Calculated properties

Pt-Cu-Ni compound Pt10CuNi (Imm2, No. 44) by AM05 (remark: doubtful: it includes the strain energy of another functional's geometry) → ΔH_mix relative to Pt5Ni (P-62m) and Pt5Cu (P-62m) 2.065 meV per atom